| crystal | symmetry | system | theory | remark | result |
|---|---|---|---|---|---|
| WO<sub>3</sub> (tungstic oxide) | P2<sub>1</sub>/c | zinc substituting for tungsten | hybrid DFT (HSE06) | the host's gap is unsure | E(+/0) - E<sub>VBM</sub> 1.51 eV; donor ionization energy (+/0) 1.66 eV; acceptor ionization energy (0/−) 1.77 eV; E<sub>CBM</sub> - E(0/−) 1.39 eV |
| Si (elemental silicon) | - | pair made of sulfur on a lattice site and platinum on a lattice site, spin-polarized, total moment 0 μB at charge state +2 and 1 μB at charge state +1 | HISS | this method missed its lab check | E(2+/+) - E<sub>VBM</sub> 0.40 eV; E<sub>CBM</sub> - E(2+/+) 1.02 eV |
| monoclinic zirconium oxide | - | strontium substituting for zirconium, spin-polarized, total moment 1 μB at charge state +1 and 0 μB at charge state 0 | hybrid DFT (HSE06) | the same atoms are lower as another defect | E(+/0) - E<sub>VBM</sub> 0.84 eV; donor ionization energy (+/0) 4.45 eV |
| wurtzite GaN | P63mc | Cd on Ga's site next to Cd on Ga's site, net spin 3 μB at charge +1 and 2 μB at charge 0 | DD-r2SCAN | the spin is unsure | E(+/0) - E<sub>VBM</sub> 0.30 eV; donor ionization energy (+/0) 3.39 eV |
| HfSiO4 | I41/amd | W on Si's site | r2SCAN with HSE06 band edges | spin-orbit coupling matters here, and is left out; less sure for a partly filled d or f shell; the host's gap may be too narrow | E(2+/+) - E<sub>VBM</sub> 3.38 eV; E<sub>CBM</sub> - E(2+/+) 3.86 eV; E(+/0) - E<sub>VBM</sub> 4.35 eV; donor ionization energy (+/0) 2.90 eV; acceptor ionization energy (0/−) 5.53 eV; E<sub>CBM</sub> - E(0/−) 1.71 eV |
| magnesium aluminium oxide spinel | - | interstitial silicon atom | r2SCAN with HSE06 band edges | a lower state may be missing; a charge may not be stable; the host's gap may be too narrow | acceptor ionization energy (0/−) 6.13 eV; E<sub>CBM</sub> - E(0/−) 1.05 eV; E(−/2−) - E<sub>VBM</sub> 6.32 eV; E<sub>CBM</sub> - E(−/2−) 0.86 eV |
| InGaZnO4 | P2/m | W on In's site next to interstitial O, with its cations ordered, on the In site with 6 O neighbours at a mean 2.19 Å, net spin 0 μB at charge +3 and 1 μB at charge +2, in a metastable form at charge +3 | DFT (r2SCAN) | one charge is never the lowest (negative U); this method missed its lab check | E(3+/2+) - E<sub>VBM</sub> 0.63 eV; E<sub>CBM</sub> - E(3+/2+) 1.16 eV |
| alpha-quartz silicon(IV) oxide | P3<sub>2</sub>21 | pair made of zirconium substituting for silicon and arsenic substituting for silicon, spin-polarized, total moment 0 μB at charge state +1 and 1 μB at charge state 0 | DFT (r2SCAN) | one charge is never the lowest (negative U); this method missed its lab check | E(+/0) - E<sub>VBM</sub> 3.28 eV; donor ionization energy (+/0) 3.33 eV |
| Al<sub>7</sub>GaN<sub>8</sub> | Cm | niobium substituting for gallium, atomically ordered alloy | G0W0 from r2SCAN + r2SCAN relaxation energies | less sure for a partly filled d or f shell; the host's gap may be too narrow; not converged with the cell's size; not checked against measurements | E(2+/+) - E<sub>VBM</sub> 3.04 eV |
| interstitial Ti inside the layer in free-standing monolayer 2H-MoSe2 | - | - | hybrid DFT (HSE06) | the same atoms are lower as another defect; a charge is only barely stable; such values missed their lab check | E(+/0) - E<sub>VBM</sub> 0.11 eV; donor ionization energy (+/0) 1.87 eV; (+1/0) charge transition level relative to the vacuum level -5.62 eV |
| beta-Si3N4 | P63/m | C on Si's site next to Ti on Si's site, net spin 1 μB at charge +1 and 0 μB at charge 0, in a metastable form at charge 0 | hybrid DFT (HSE06) | - | E(+/0) - E<sub>VBM</sub> 1.13 eV; donor ionization energy (+/0) 4.64 eV |
| an extra Fe atom in fluorosilicate glass (SiOF) with 7% F | - | mean over cells' lowest sites | DFT (r2SCAN) | not checked against measurements; the glass is a bond-switching model | E(2+/+) - E<sub>VBM</sub> 2.46 eV; E(+/0) - E<sub>VBM</sub> 3.85 eV; acceptor ionization energy (0/−) 5.27 eV |